We ran DFT (r2SCAN) on Sr2CuO2Br (R-3m) (at 600 K) and found that its upper cut-off frequency enclosing 50% of the integrated spectral thermal conductivity κ(ω) for 100 nm grains is 64 cm⁻¹ and its upper cut-off frequency enclosing 90% of the integrated spectral thermal conductivity κ(ω) for 100 nm grains is 140 cm⁻¹.

When YZnSbO (P4/nmm) is calculated with DFT (r2SCAN), the average phonon frequency of the Y atoms is 157 cm⁻¹, the average phonon frequency of the Zn atoms is 126 cm⁻¹, the average phonon frequency of the Sb atoms is 109 cm⁻¹ and the average phonon frequency of the O atoms is 387 cm⁻¹.

When CuSbTeO6 (#163) is calculated with DFT (r2SCAN) (remark: has imaginary modes; without LO-TO splitting), the highest phonon wavenumber at q = 0 (without LO–TO splitting) is 625 cm⁻¹.

When holes in lithium scandium diphosphate (LiScP2O7) (#4) is calculated with HSE06 + spin-orbit coupling (remark: The holes are so heavy that they may hop rather than move in bands, which the calculation assumes), the peak thermoelectric power factor per relaxation time at 300 K is 12 ×10¹⁰ W/(m K² s), the peak thermoelectric power factor per relaxation time at 600 K is 12 ×10¹⁰ W/(m K² s) and the peak thermoelectric power factor per relaxation time at 900 K is 10 ×10¹⁰ W/(m K² s).